{"compound": "BeGaAlO4", "space_group": "R-3", "method": "r2SCAN meta-GGA", "shear modulus [GPa]": 65, "Young's modulus [GPa]": 172}
{"compound": "CsCl-type CsI", "space_group": "Pm-3m", "method": "r²SCAN+rVV10", "shear modulus [GPa]": 9, "Young's modulus [GPa]": 23, "experimental value": "shear modulus 7.4 GPa (298 K, Hill average of single-crystal elastic constants, ultrasonic), Young's modulus 18 GPa (cubic, 293 K, polycrystal average from single-crystal data)"}
{"compound": "Pd2IrTe3", "space_group": "Pnma", "method": "r2SCAN meta-GGA", "shear modulus [GPa]": 22, "Young's modulus [GPa]": 61}
{"compound": "LaY3Al4O12", "space_group": "Pm", "method": "r2SCAN meta-GGA", "shear modulus [GPa]": 123, "Young's modulus [GPa]": 308}
{"compound": "LaCo2Al9", "space_group": "I4_1/amd", "method": "r2SCAN meta-GGA", "shear modulus [GPa]": 64, "Young's modulus [GPa]": 160}
{"compound": "LiBiNi30O32", "space_group": "P4/mmm", "method": "r²SCAN+U", "shear modulus [GPa]": 101, "Young's modulus [GPa]": 260}
{"compound": "Co3NiSi4", "space_group": "R3", "method": "r2SCAN meta-GGA", "shear modulus [GPa]": 119, "Young's modulus [GPa]": 307}
{"compound": "HfZn", "space_group": "Pm-3m", "method": "DFT (PBEsol)", "shear modulus [GPa]": 53, "Young's modulus [GPa]": 139}